{"formula": "TiPtS₃Se", "sg": "P3m1, trigonal", "xc": "optPBE-vdW", "cell volume per atom [Å^3/atom]": 20}
{"formula": "CaCu", "sg": "Cmcm", "case": "on the lattice of CaAu", "xc": "HSE06", "remark": "without LO-TO splitting", "top zone-centre optical mode [cm⁻¹]": 175}
{"formula": "Rb₂CuAuC₄", "sg": "Pmmm, orthorhombic", "case": "external pressure of 1.5 GPa", "xc": "HSE06", "cell parameter a [angstrom]": 4.912, "lattice constant b [angstrom]": 5.155, "unit cell dimension c [angstrom]": 7.782, "crystal density [g/cc]": 4.040, "mean NN distance [angstrom]": 1.896, "shortest C–neighbor distance in the first coordination shell [angstrom]": 1.231}
{"formula": "MgScZn₄", "sg": "Pmmm, orthorhombic", "xc": "SOGGA11", "theoretical bandgap [eV]": 0.0}